Calculated properties

- SSe2Sn4Te in No. 6, free-standing 2D crystal, 2-layer-thick film: HSE06@PBE electron affinity 3.5 eV
- PbS, free-standing 2D crystal: LDA (remark: doubtful) electron affinity 5.1 eV
- AlIn2P3 in No. 44, (100) surface, film 8.1 angstroms in thickness: HSE06@PBE electron affinity 3.7 eV
- AgP2Se6V in No. 5, free-standing 2D crystal, 2-layer-thick film: PBE electron affinity 4.7 eV
- BrCl5K6 in No. 10, (110) surface, film 11.8 angstroms in thickness: PBE+D3 electron affinity 2.0 eV
- GeSb2SeTe3 in No. 160, free-standing 2D crystal, 2-layer-thick film: r²SCAN+rVV10 (remark: doubtful: the k-points may have missed a band edge, or a crossing of bands) electron affinity 4.3 eV
- rock-salt AgCl in Fm-3m, (001) surface, 22.2 Å film: LDA electron affinity 5.1 eV; vs experimental value: AgCl (Fm-3m): electron affinity = 3 eV
- alpha-quartz SiO2 in P3221, (0001) surface, 5.5 Å film: PW91 electron affinity 4.7 eV; vs experimental value: SiO2 (amorphous): electron affinity = 0.9 eV (300 K, approximate)
- GeP in C2/m, sheet, 1 layer: HSE06@PBE electron affinity 3.6 eV
- GeTiO3 in R-3, sheet, 1 layer: LDA electron affinity 4.0 eV
- Mg5S4Se in R3m, (11-20) surface, 8.1 Å film: PBE+D3 electron affinity 3.0 eV
- Ge2SiSn in No. 160, (11-20) surface, H-terminated 8.4 Å slab: LDA electron affinity 3.7 eV
- Pb2SSe in R-3m, (11-20) surface, 4.3 Å film: PBEsol electron affinity 3.2 eV
- α-Ga2O3, (0001) surface, film 9.0 angstroms in thickness: PBEsol electron affinity 4.1 eV; vs experimental value: Ga2O3 (β): electron affinity = 4 eV (bulk)
- 1T-HfSe2 in P-3m1, sheet, 2 layers: PBE0@PBE electron affinity 4.4 eV
- Hg2SSe in No. 186, (10-10) surface, film 11.3 angstroms in thickness: PBE electron affinity 5.1 eV
- AlLi2O4V, (100)-oriented film, slab thickness of about 10 Å, indexed in the ordered cell, V atoms nearest the surface replaced with Co: PBEsol electron affinity 3.5 eV
- Hg2Te3Zn in No. 44, (010) surface, film 13.8 angstroms in thickness: PBE+D3 electron affinity 4.2 eV
- BaCd2Sb2 in P-3m1, (10-11) surface, 7.3 Å film: PBEsol electron affinity 3.2 eV
- rock-salt ScN in Fm-3m, (001) surface, 6.8 Å film: LAK electron affinity 3.0 eV
- NaYF4 in R-3m, (11-20) surface, 5.7 Å film: vdW-DF electron affinity 2.0 eV
- Hf2SnS3O3, sheet: PBEsol (remark: doubtful) electron affinity 4.6 eV
- AlGaIn2Sb4 in No. 160, (11-20) surface, film 11.4 angstroms in thickness: revPBE electron affinity 3.7 eV
- wurtzite ZnTe in P63mc, (11-20) surface, 10.9 Å film: HSE06 electron affinity 3.1 eV; vs experimental value: ZnTe (F-43m): electron affinity = 3.5 eV (approximate value)